Computed values

crystal	system	theory	remark	result
amorphous MoO3 with an OH density of 4.1 nm⁻², as a model of native Mo oxide	HfCl4 adsorbed on a full inhibitor layer of (dimethylamino)trimethylsilane (bound by SiMe3(NMe2) + H* → SiC3H9* + C2H7N; 2.7 per nm²), 1.46 nm² cell	transition-state theory on r²SCAN+rVV10	not checked against measurements; one patch of a glass that a learned potential made; with estimated vibrations	Arrhenius activation energy of molecular desorption (250 °C) 1.00 eV; log10 of the prefactor of molecular desorption in s⁻¹ (250 °C) 17.8; log10 of the rate constant of molecular desorption in s⁻¹ (150 °C) 5.9; log10 of the rate constant of molecular desorption in s⁻¹ (250 °C) 8.2; log10 of the rate constant of molecular desorption in s⁻¹ (350 °C) 9.7
amorphous SiO2 with 4.1 OH per nm²	bis(ethylcyclopentadienyl)ruthenium adsorbed on a full inhibitor layer of trimethoxy(phenyl)silane (bound by SiPh(OMe)3 + H* → SiC8H11O2* + CH4O; 2.1 per nm²), less one molecule per cell,, 1.45 nm² cell	transition-state theory on r²SCAN+rVV10	not checked against measurements; one patch of a glass that a learned potential made; the reference layer relaxed to a lower form; the slab has a lower form; with estimated vibrations	Arrhenius activation energy of molecular desorption (250 °C) 0.84 eV; log10 of the prefactor of molecular desorption in s⁻¹ (250 °C) 18.2; log10 of the rate constant of molecular desorption in s⁻¹ (150 °C) 8.2; log10 of the rate constant of molecular desorption in s⁻¹ (250 °C) 10.2; log10 of the rate constant of molecular desorption in s⁻¹ (350 °C) 11.4
bare TiN(100) slab	bis(ethylcyclopentadienyl)ruthenium adsorbed on a full inhibitor layer of 1,2,4-triazole (bound by triazole → C2H2N3* + ½ H2; 5.6 per nm²), less one molecule per cell,, 1.78 nm² cell	transition-state theory on rev-vdW-DF2//r²SCAN+rVV10	not checked against measurements; with estimated vibrations	Arrhenius activation energy of molecular desorption (250 °C) 0.75 eV; log10 of the rate constant of molecular desorption in s⁻¹ (150 °C) 9.2; log10 of the rate constant of molecular desorption in s⁻¹ (250 °C) 11.0; log10 of the rate constant of molecular desorption in s⁻¹ (350 °C) 12.1
amorphous Al2O3 with 7.2 OH per nm²	trichloro(propyl)silane adsorbed, 1.11 nm² cell	transition-state theory on r²SCAN+rVV10	not checked against measurements; includes a surface proton's move; one patch of a glass that a learned potential made; the slab has a lower form	Arrhenius activation energy of molecular desorption (250 °C) 0.79 eV; log10 of the prefactor of molecular desorption in s⁻¹ (250 °C) 18.6; log10 of the rate constant of molecular desorption in s⁻¹ (150 °C) 9.2; log10 of the rate constant of molecular desorption in s⁻¹ (250 °C) 11.0; log10 of the rate constant of molecular desorption in s⁻¹ (350 °C) 12.2; log10 of the rate constant of molecular desorption in s⁻¹ (450 °C) 13.0
clean Mo(110) surface	TaCl5 adsorbed on a full inhibitor layer of butanethiol (bound by BuSH → C4H9S* + ½ H2; 5.9 per nm²), less one molecule per cell,, 1.54 nm² cell	transition-state theory on r²SCAN+rVV10	not checked against measurements; the adsorbed precursor is ionized, so this holds only at about one per cell; with estimated vibrations	Arrhenius activation energy of molecular desorption (400 °C) 0.62 eV; log10 of the prefactor of molecular desorption in s⁻¹ (400 °C) 16.7; log10 of the rate constant of molecular desorption in s⁻¹ (250 °C) 10.7; log10 of the rate constant of molecular desorption in s⁻¹ (400 °C) 12.1; log10 of the rate constant of molecular desorption in s⁻¹ (550 °C) 12.9
clean Ru(0001) surface	RuO4 adsorbed on a full inhibitor layer of butylphosphonic acid (bound by BuPO3H2 → PC4H10O3* + ½ H2; 5.7 per nm²), 1.57 nm² cell	transition-state theory on rev-vdW-DF2//r²SCAN+rVV10	not checked against measurements; each molecule is taken to wait as the bound ion; the adsorbed precursor is ionized, so this holds only at about one per cell; the reference layer relaxed to a lower form; with estimated vibrations	Arrhenius activation energy of molecular desorption (250 °C) 0.89 eV; log10 of the rate constant of molecular desorption in s⁻¹ (150 °C) 4.8; log10 of the rate constant of molecular desorption in s⁻¹ (250 °C) 6.9; log10 of the rate constant of molecular desorption in s⁻¹ (350 °C) 8.2
clean W(110) surface	HfCl4 adsorbed on a full inhibitor layer of iodoethane (bound by EtI → C2H4* + I* + ½ H2; 2.7 per nm²), less one molecule per cell,, 1.48 nm² cell	transition-state theory on rev-vdW-DF2//r²SCAN+rVV10	not checked against measurements; the inhibitors move aside, over an unknown barrier; the reference layer relaxed to a lower form; with estimated vibrations	Arrhenius activation energy of molecular desorption (250 °C) 1.56 eV; log10 of the rate constant of molecular desorption in s⁻¹ (150 °C) -0.9; log10 of the rate constant of molecular desorption in s⁻¹ (250 °C) 2.7; log10 of the rate constant of molecular desorption in s⁻¹ (350 °C) 5.1
clean Cu(111) surface	H2O adsorbed on a full inhibitor layer of hexafluoroacetylacetone (enol) (bound by Hhfac → C5HO2F6* + ½ H2; 2.7 per nm²), 1.48 nm² cell	transition-state theory on r²SCAN+rVV10	this method missed its lab check on layers' densities and losses; includes a rearrangement of the surface	Arrhenius activation energy of molecular desorption (250 °C) 0.51 eV; log10 of the prefactor of molecular desorption in s⁻¹ (250 °C) 17.1; log10 of the rate constant of molecular desorption in s⁻¹ (150 °C) 11.1; log10 of the rate constant of molecular desorption in s⁻¹ (250 °C) 12.2; log10 of the rate constant of molecular desorption in s⁻¹ (350 °C) 13.0